DFT results

## cubic indium(III) oxide, V(In)–Zr(In), charge -1, spin 1/2, on the In site with 6 O at a mean 2.18 Å and the In site with 6 O at a mean 2.19 Å, about C1 symmetry, nucleus: In with 6 O at 2.14 to 2.20 Å, 4.51 Å from the atom with the most spin
PBEsol on HSE06 geometries results
remark: this charge is never the stable one; the isotropic part lacks core polarization
isotropic ¹¹⁵In hyperfine coupling a: -38.9 MHz
axial ¹¹⁵In hyperfine coupling b (A∥ = a + 2b): 1.84 MHz